Crystal; Space group; Case; Method; Remark; Result
amorphous In-Zn oxide (In:Zn = 5:1); -; "In atom (neighbours O at 2.09, 2.13, 2.14, 2.20, 2.26 and 2.47 Å; nearest metal In at 3.01 Å; 3.71 Å from the defect) at interstitial H (charge 0; as H on metal; nearest metals In at 2.0 Å, In at 2.1 Å, Zn at 3.1 Å, In at 3.2 Å and In at 3.5 Å)"; LAK on r2SCAN geometries; "a learned potential made the glass; the structure isn't a minimum in HSE06; this form is never the stable one in HSE06"; "integrated s spin density within the atom's PAW sphere -0.003 electrons; p-projected spin density integrated over the atomic PAW sphere -0.002 electrons; d spin density integrated over the atom's PAW sphere 0.002 electrons"
Hf(NEtMe)4 adsorbed on bare Mo(110); -; coverage 0.65 per nm², intact; vdW-DF2; -; minimum N-Mo distance between adsorbate N and surface Mo 2.45 Å
gas-phase reaction PH2(iBu) → PH + isobutane; -; -; ωB97M(2)//PBE0-D3(BJ); not checked against measurements; reaction enthalpy ΔHr at T = 298 K 191.8 kJ/mol
α-quartz SiO2; P3_221, No. 154; pair made of a vacancy on the O sublattice and a P-on-Si substitution (V_O–P_Si), N↑ − N↓ equivalent to 0 μB at q = +3 and 1 μB at q = +2, higher-lying local minimum at q = +2; r2SCAN; "it has rearranged away from the named sites; the pair isn't bound at some charges; an unsure charge correction; the carrier changes its orbital on the way; such barriers missed their lab check, and real ones can be far lower"; "classical hole capture barrier at charge +2 from the configuration coordinate diagram 0.02 eV; non-radiative hole-capture barrier by Marcus theory, starting from charge state +2 0.00 eV"
a-InGaZnO (In:Ga:Zn = 3:2:1); -; "Ga atom (neighbours O at 1.84, 1.84 and 1.88 Å; nearest metal Ga at 3.03 Å; 1.98 Å from the defect) with the most spin in its sphere at an O vacancy (charge +1; the missing O was bonded to 2 In, 1 Ga and 1 Zn; nearest metals Ga at 2.0 Å, Zn at 2.5 Å, In at 2.7 Å, In at 3.1 Å and In at 3.6 Å)"; LAK on r2SCAN geometries; "a learned potential made the glass; it may ionize in a larger cell; this form is never the stable one in HSE06"; "integrated s spin density within the atom's PAW sphere 0.104 electrons; p-projected spin density integrated over the atomic PAW sphere 0.095 electrons; d spin density integrated over the atom's PAW sphere 0.006 electrons"
gas-phase dissociative ionization e⁻ + dmp → (CH3)2NCH2CH2CH + H⁺ + 2 e⁻; -; parent molecule: 3-dimethylaminopropyl radical; B2GP-PLYP-D3(BJ)//ωB97X-D3(BJ); "not checked against measurements; a ground state's spin is unsure"; thermochemical threshold at 0 K 18.14 eV
the sublimation Zn4(C2H7N2)4(Et)4(s) → Zn4(C2H7N2)4(Et)4(g) (C2H7N2 has SMILES CN(C)[NH-]); -; molecular crystal, space group P21/c, 4 formula units per primitive cell; r2SCAN-D4//rev-vdW-DF2; the same calculation in rev-vdW-DF2 missed its lab check on differences between like compounds; "sublimation energy at 0 K without ZPE 149.6 kJ/mol; approximate solid-to-gas enthalpy change at 298 K (static energy change − 2RT) 144.7 kJ/mol; DFT-D4 dispersion term in the electronic sublimation energy 94.8 kJ/mol"
the gas-phase ion-pair formation e⁻ + BCl2I → BCl2⁺ + I⁻ + e⁻; -; -; ωB97M-V//ωB97X-D3(BJ); not checked against measurements; thermochemical threshold at 0 K 7.69 eV